Computed values

wurtzite-structure Al$_{0.75}$Sc$_{0.25}$N containing 2.08 at.% zinc and 2.08 at.% zirconium relative to total cations, stress-free, one quasi-random Al34Sc12ZrZnN48 cell; PBEsol; static permittivity perpendicular to c (at fixed strain) 9.87; static permittivity along c (at fixed strain) 13.21
amorphous In-Ga-Zn-O (In:Ga:Zn = 3:1:1), O atom (neighbours Ga at 1.88 Å (which has 4 O), In at 2.13 Å (5 O), In at 2.20 Å (5 O), In at 2.59 Å (4 O); 2.74 Å from the defect) at an O vacancy (charge 0; the missing O was bonded to 2 In and 1 Zn; nearest metals In at 2.0 Å, Zn at 2.1 Å, In at 2.6 Å, In at 2.7 Å and Ga at 3.4 Å), 1 eV broadening, energy scale calibrated to ZnO's measured peak; r2SCAN with half a core hole (remark: not checked against measurements; a learned potential made the glass; it may ionize in a larger cell); peak cross-section of the O K-edge absorption (1st of 3 peaks) 1.18 Mb; peak cross-section of the O K-edge absorption (2nd of 3 peaks) 0.92 Mb; peak cross-section of the O K-edge absorption (3rd of 3 peaks) 0.39 Mb